Formula  Method  Remark  Result
a-Al₀.₅Sc₀.₅O₁.₂₉N₀.₁₄/4H-SiC heterojunction  r²SCAN with hybrid band edges  a learned potential made the glass; this method failed a lab check: barrier for electrons  electron barrier 1.04 eV
P2₁/c Ba₃As₁₄(001) with a Fm3̄m hafnium carbide (100) overlayer  r²SCAN+rVV10 with HSE06 band edges  this method failed a lab check: a barrier's change between two metals on one substrate  electron barrier 0.452 eV; hole barrier 1.31 eV
AgMg(110) on SrF2(111) (fluorite structure)  r²SCAN+rVV10 with HSE06 band edges  -  electron barrier 2.30 eV
P4̄m2 CdZnTe₂(001) [zincblende (100)] with a Cmcm Pd₃Te₂(010) overlayer  r²SCAN+rVV10 with HSE06 band edges  this method failed a lab check: a barrier's change between two metals on one substrate  electron barrier 0.927 eV; hole barrier 0.602 eV